DFT results

Crystal & Symmetry & System & Theory & Remark & Result \\
\hline
rubidium lithium tin chloride (RbLiSnCl$_6$) & P312, trigonal & under 1 GPa & r²SCAN & - & lattice constant a 6.444 Å; lattice constant c 7.108 Å; density 2.753 g/cm³; mean distance to the nearest neighbour 2.538 Å; shortest distance from Sn to its first shell of neighbours 2.446 Å; longest distance from Sn to its first shell of neighbours 2.446 Å \\
Rb2AcBiS4 & P2/m, no. 10 & at 4 GPa & PBEsol & - & volume 27.5 Å³/atom \\
Tl$_2$ICl & Amm2, orthorhombic & biaxial ε$_∥$ = -0.5%, (001) plane & HSE06 & - & calculated smallest direct gap 2.332 eV \\
Pb$_3$ZnSTe$_3$ & R3m, rhombohedral & at the lattice parameters of Hg$_3$ZnSTe$_3$ & r²SCAN & - & lowest optical phonon at the zone centre (negative if imaginary) -55.88 cm⁻¹ \\
potassium tin sulfide (KSnS$_3$) & P$\bar{1}$, triclinic & - & DD-r2SCANH & - & calculated band gap 3.14 eV \\
Si$_5$CGe$_4$ & I$\bar{4}$m2, tetragonal & under 3 GPa & PBEsol & without LO-TO splitting & highest zone-center phonon frequency 531 cm-1 \\
Sr$_4$PbTe$_3$Se$_2$ & Cm, monoclinic & - & HSE12s & - & calculated band gap 2.32 eV \\
Rb4K2Au4BrCl & Imm2 & - & PBEsol & - & calculated band gap 0.56 eV \\